DFT results

Within RPBE ΔSCF on r2SCAN+rVV10 geometries, a surface Ta atom (bonded to 2 H and 10 Ta, and to C and Si of the adsorbate; 0.2 Å above the adsorbate-free surface's top heavy atom) beside the adsorbed product of the step SiHMe3 → SiMe3* + H* on clean Ta(110) (surface coverage 0.81 nm⁻²) (remark: its lab check passed, but had no case like this; the product may have lower forms) is found to have a Ta 4f7/2 binding energy (referenced to the Fermi level, calibrated to one measured line) of 22.25 eV and a Ta 4f7/2 chemical shift referenced to the substrate's own Ta 4f7/2 line of 0.68 eV.